Calculated properties

Within r²SCAN+rVV10, HfCl4 adsorbate on a fluorinated m-HfO2(-111) slab, 18.3 F atoms/nm² (coverage 0.76 per nm², intact) (remark: partly dissociated, with a bond stretched by over 18%; the surface is metastable, as it has a lower form; a bond of the surface opens) is found to have a shortest adsorbate–surface Cl–Hf distance of 2.50 angstrom, a shortest adsorbate–surface Hf–F distance of 2.10 angstrom and a largest adsorption-induced change in Hf-Cl bond length of 0.423 angstrom.